With MACE-MPA-0+D3(BJ) (machine-learned potential), we obtain for Sr2HfGeO6 (Fm-3m) a volume of 12.4 Å³ per atom.
Calculations on Cu2GaAlSe4 (I-4) (-1% uniaxial strain along [001]) with MACE-MPA-0 (machine-learned potential) yield a volume of 22.4 Å³ per atom.